Calculated properties

[one-shot HSE06 on r2SCAN+rVV10 orbitals and geometries] a free-standing (001) film of 6 cation layers cut from polar orthorhombic (Pca21) Hf0.5Zr0.5O2, polar axis c, Hf and Zr in alternate planes, 1×2 cell, with 2 × (OH⁻ added on the positive face and H⁺ added on the negative face), doped with 1 N for O and 1 F for O per 53 Å² cell, dopants in the outermost cation layer at the polarization's positive face (remark: not checked against measurements; includes a lasting rearrangement of the host): solution energy (taking up HF and NH3 and giving off H2O) = 0.102 eV per N
[one-shot HSE06 on r2SCAN+rVV10 orbitals and geometries] a free-standing (111) film of 6 cation layers cut from polar orthorhombic (Pca21) ZrO2, polar axis c, with 1 × (OH⁻ added on the positive face and H⁺ added on the negative face), doped with 2 N for O and 1 O vacancy per 46 Å² cell, dopants in the outermost cation layer at the polarization's negative face (remark: not checked against measurements; includes a lasting rearrangement of the host): solution energy (taking up NH3 and giving off H2O) = 2.197 eV per N